We ran DFT-HSE06 on Y_Hf-Sr_Hf in orthorhombic HfO2 in Pca21 (charge 0, spin 1/2, about C1 symmetry, nucleus: Hf with 7 O at 2.06 to 2.20 Å, 2.12 Å from the atom with the most spin) (remark: a lower, rearranged state exists; the electron may be partly the host's own; the isotropic part lacks core polarization) and found that its principal ¹⁷⁷Hf hyperfine value (smallest in size) is -20.3 MHz, its principal ¹⁷⁷Hf hyperfine value (middle in size) is -21.6 MHz and its principal ¹⁷⁷Hf hyperfine value (largest in size) is -22.6 MHz.